{"compound": "trigonal CdTlAsCl₆", "space_group": "P312", "method": "r2SCAN", "energy of formation [eV/atom]": -1.05}
{"compound": "tetragonal Sc₄Nb₄Sn₃Ge (scandium niobium tin germanide)", "space_group": "I4mm", "method": "AM05", "remark": "doubtful: it includes the strain energy of another functional's geometry", "energy of formation [eV/atom]": -0.49}
{"compound": "monoclinic Cu₃Zr₂TiN₆ (copper zirconium titanium nitride)", "space_group": "C2/m", "method": "AM05", "remark": "doubtful: it includes the strain energy of another functional's geometry", "energy of formation [eV/atom]": -0.67}
{"compound": "orthorhombic Ti₂TaCu₃ intermetallic", "space_group": "Pmmm", "method": "r²SCAN-L", "remark": "doubtful: it relaxed to a cell whose proportions differ from the given one's by over 8%", "energy of formation [eV/atom]": 0.03}
{"compound": "tetragonal Zn₂CuBS₄", "space_group": "I4̄", "method": "r2SCAN", "energy of formation [eV/atom]": -0.70}
{"compound": "cubic YZrIn₄ intermetallic", "space_group": "F4̄3m", "method": "HSE06", "energy of formation [eV/atom]": -0.29}
{"compound": "tetragonal PbGeP₂", "space_group": "I4̄2d", "method": "LDA", "remark": "doubtful: it includes the strain energy of another functional's geometry", "energy of formation [eV/atom]": 0.14}
{"compound": "trigonal Al₂Cd₂S₂Se₃", "space_group": "P3̄m1", "method": "LDA", "energy of formation [eV/atom]": -0.77}